Simulation summary

* V3Mn2Pb2NaO12 (I41/acd, #142): r²SCAN+U mass density 5.58 g/cm^3, E_compound − E_competing phases -16 meV atom⁻¹
* Ga2Se5 (C2/m, #12): r²SCAN+rVV10 mass density 5.10 g/cm^3, E_compound − E_competing phases 33 meV atom⁻¹, E_coh 3.26 eV per atom
* MoO3 (P63/m): r2SCAN meta-GGA mass density 3.88 g/cm^3, E_compound − E_competing phases 45 meV atom⁻¹, E_coh 5.56 eV per atom; vs observed: MoO3 (molybdite, Pnma): density = 4.709 g/cm³ (X-ray density); MoO3 (orthorhombic, Pnma): cohesive energy = 2136 kJ/mol (atomization energy at 0 K)
* Pt3S2 (Cmmm, #65): r²SCAN+rVV10 mass density 12.29 g/cm^3, E_compound − E_competing phases 307 meV atom⁻¹, E_coh 5.01 eV per atom, total DOS at the Fermi energy 0.56 per eV per atom
* VLiCl6 (R-3, #148): r²SCAN+rVV10 mass density 2.66 g/cm^3, E_compound − E_competing phases 49 meV atom⁻¹, E_coh 3.24 eV per atom
* ZnMgGe (P4/nmm, #129): r2SCAN meta-GGA mass density 5.02 g/cm^3, E_coh 2.47 eV per atom, total DOS at the Fermi energy 0.222 per eV per atom
* Sc7MoN8 (P4/mmm): DFT (PBEsol) mass density 5.02 g/cm^3, E_compound − E_competing phases 0 meV atom⁻¹, total DOS at the Fermi energy 0.13 per eV per atom
* TaTiO4 (Pmn21, #31): r2SCAN meta-GGA mass density 7.19 g/cm^3, E_compound − E_competing phases 37 meV atom⁻¹, E_coh 7.11 eV per atom, total DOS at the Fermi energy 0.18 per eV per atom
* NaSiB3 (R-3m, #166): r2SCAN meta-GGA mass density 2.35 g/cm^3, E_compound − E_competing phases -63 meV atom⁻¹, E_coh 5.02 eV per atom
* MoMgSeO6 (P21212, #18): r²SCAN+rVV10 mass density 4.44 g/cm^3, E_compound − E_competing phases 50 meV atom⁻¹, E_coh 4.98 eV per atom
* Ti15ScMg3N20 (R3m, #160): r2SCAN meta-GGA mass density 4.90 g/cm^3, E_compound − E_competing phases 38 meV atom⁻¹, E_coh 6.27 eV per atom, total DOS at the Fermi energy 0.23 per eV per atom
* Ni2BiYO7 (Imma, #74): r²SCAN+U mass density 7.15 g/cm^3, E_compound − E_competing phases 145 meV atom⁻¹, total DOS at the Fermi energy 0.27 per eV per atom
* RuMoGe (F-43m, #216): r2SCAN meta-GGA mass density 8.94 g/cm^3, E_compound − E_competing phases 47 meV atom⁻¹, E_coh 5.41 eV per atom
* AuSr2O3 (Cmcm, #63): r²SCAN+rVV10 mass density 7.41 g/cm^3, E_compound − E_competing phases 33 meV atom⁻¹, E_coh 4.87 eV per atom
* sodium cuprate(III) (Pnnm, #58): r2SCAN meta-GGA mass density 4.39 g/cm^3, E_compound − E_competing phases 28 meV atom⁻¹, E_coh 3.79 eV per atom
* ZnCdSiTe2Se2 (C2, #5): r2SCAN meta-GGA mass density 5.19 g/cm^3, E_compound − E_competing phases 51 meV atom⁻¹, E_coh 2.90 eV per atom
* YLi3N2 (Ia-3, #206): r2SCAN meta-GGA mass density 3.21 g/cm^3, E_compound − E_competing phases 9 meV atom⁻¹, E_coh 4.01 eV per atom
* Ti2ZrHf2N5 (I4/mmm, #139): r2SCAN meta-GGA mass density 9.28 g/cm^3, E_compound − E_competing phases 69 meV atom⁻¹, E_coh 7.05 eV per atom, total DOS at the Fermi energy 0.39 per eV per atom
* Cu2SiO4 (P42/mcm, #132): r²SCAN+U mass density 4.70 g/cm^3, E_compound − E_competing phases 101 meV atom⁻¹
* monoclinic gallium(III) oxide: r2SCAN meta-GGA mass density 5.93 g/cm^3, E_compound − E_competing phases -335 meV atom⁻¹, E_coh 4.93 eV per atom; vs observed: density = 5.88 g/cm³ (beta), cohesive energy = 4.94 eV per atom (heats of formation)
* Zr5Ga3 (P63/mcm): r2SCAN meta-GGA mass density 6.76 g/cm^3, E_compound − E_competing phases 4 meV atom⁻¹, E_coh 5.20 eV per atom, total DOS at the Fermi energy 0.63 per eV per atom
* CdAg5Si (P4/mmm, #123): r2SCAN meta-GGA mass density 8.92 g/cm^3, E_compound − E_competing phases 120 meV atom⁻¹, E_coh 2.78 eV per atom, total DOS at the Fermi energy 0.32 per eV per atom
* AlMgB4 (Cmmm, #65): r2SCAN meta-GGA mass density 2.82 g/cm^3, E_compound − E_competing phases 53 meV atom⁻¹, E_coh 5.13 eV per atom, total DOS at the Fermi energy 0.08 per eV per atom
* TiInGePSe6 (R3, #146): optB88-vdW mass density 4.76 g/cm^3, E_compound − E_competing phases 85 meV atom⁻¹